First-principles data

According to PET-OMat-S (machine-learned potential), CrSbSe in P2$_{1}$3 has a longitudinal sound speed in the polycrystalline material of 4.385 km s⁻¹, a v$_{t}$ (polycrystal) of 2.483 km s⁻¹ and a Debye temperature derived from elastic moduli of 293.6 K.
At the PET-MAD-S 1.6 (machine-learned potential) level, HgKTeTl in F-43m shows a longitudinal sound speed in the polycrystalline material of 1.793 km s⁻¹, a v$_{t}$ (polycrystal) of 0.539 km s⁻¹ and a Debye temperature derived from elastic moduli of 56.43 K.
According to DFT (PBEsol), NiPd3Cu2Sn2 in Pmmm has a longitudinal sound speed in the polycrystalline material of 4.655 km s⁻¹, a v$_{t}$ (polycrystal) of 2.134 km s⁻¹ and a Debye temperature derived from elastic moduli of 293.2 K.
According to PET-OMAD-S (machine-learned potential), ZrBi in P213 has a longitudinal sound speed in the polycrystalline material of 3.754 km s⁻¹, a v$_{t}$ (polycrystal) of 1.996 km s⁻¹ and a Debye temperature derived from elastic moduli of 230.9 K.
At the DFT (PBEsol) level, MoRe$_{2}$Ti$_{5}$ in Pmm2 shows a longitudinal sound speed in the polycrystalline material of 5.368 km s⁻¹, a v$_{t}$ (polycrystal) of 2.771 km s⁻¹ and a Debye temperature derived from elastic moduli of 370.4 K.
According to DFT (r2SCAN), BeTe$_{4}$Zn$_{3}$ in P-43m has a longitudinal sound speed in the polycrystalline material of 4.064 km s⁻¹, a v$_{t}$ (polycrystal) of 2.292 km s⁻¹ and a Debye temperature derived from elastic moduli of 253.8 K.
At the hybrid DFT (HSE06) level, Al$_{3}$As$_{2}$GaPSb in Amm2 shows a longitudinal sound speed in the polycrystalline material of 5.715 km s⁻¹, a v$_{t}$ (polycrystal) of 3.293 km s⁻¹ and a Debye temperature derived from elastic moduli of 378.7 K.
According to DFT (r2SCAN), Co$_{2}$GaY$_{2}$ in P4/mbm (remark: doubtful: it relaxed to a cell whose proportions differ from the given one's by over 8%) has a longitudinal sound speed in the polycrystalline material of 4.140 km s⁻¹, a v$_{t}$ (polycrystal) of 2.114 km s⁻¹ and a Debye temperature derived from elastic moduli of 263.5 K.
According to DFT (PBEsol), Fe$_{2}$Ni$_{6}$Pd in C2/m has a longitudinal sound speed in the polycrystalline material of 6.038 km s⁻¹, a v$_{t}$ (polycrystal) of 3.172 km s⁻¹ and a Debye temperature derived from elastic moduli of 473.4 K.
At the DFT (r2SCAN) level, CuNi$_{2}$Pt$_{2}$Ru$_{3}$ in I4mm shows a longitudinal sound speed in the polycrystalline material of 5.445 km s⁻¹, a v$_{t}$ (polycrystal) of 2.861 km s⁻¹ and a Debye temperature derived from elastic moduli of 404.8 K.
At the DFT (PBEsol) level, Al$_{3}$GaP$_{3}$Sb in Amm2 shows a longitudinal sound speed in the polycrystalline material of 6.203 km s⁻¹, a v$_{t}$ (polycrystal) of 3.487 km s⁻¹ and a Debye temperature derived from elastic moduli of 410.2 K.
At the SevenNet-0 (machine-learned potential) level, CuHfMgNi in F-43m shows a longitudinal sound speed in the polycrystalline material of 4.322 km s⁻¹, a v$_{t}$ (polycrystal) of 1.811 km s⁻¹ and a Debye temperature derived from elastic moduli of 245.6 K.